compound, space group, case, method, remark, result
anticotunnite Li2S, -, "(010)-oriented surface, 3.8 Å thick layer", DFT-r2SCAN, -, theoretical energy gap 3.11 eV
cesium thallium chloride (Cs2TlCl5), I4mm, "(100)-oriented surface, 19.3 Å thick layer", r2SCAN+SOC, doubtful: it includes the strain energy of another functional's geometry, surface energy γ 0.11 J/m^2